First-principles data

a sum over the Fermi surface (r2SCAN on LDA's structure, without spin-orbit coupling) gives YNiB4 (Cmmm) a worst-axis ρλ product of 21.0 10⁻¹⁶ Ω m² and a majority-minus-minority spin polarisation of the current of 0.0 %. a sum over the Fermi surface (r2SCAN on LDA's structure, without spin-orbit coupling) gives Ta4NiSi (#125) a worst-axis ρλ product of 26.3 10⁻¹⁶ Ω m² and a majority-minus-minority spin polarisation of the current of 0.0 %. a sum over the Fermi surface (r2SCAN on LDA's structure, without spin-orbit coupling) predicts that YNiAl4 (#63) has a worst-axis ρλ product of 32.0 10⁻¹⁶ Ω m² and a majority-minus-minority spin polarisation of the current of 0.0 %.